amorphous GaZnO_x (Ga/Zn = 5/1), O atom (bonded to 3 Ga at 1.83 to 1.94 Å), no defects, quench #8
functional: HSE06 on r2SCAN geometries
remark: such values missed their lab check; a learned potential made the glass; the sign means little, as η is near 1
quadrupole coupling C_Q of ¹⁷O: -5.40 MHz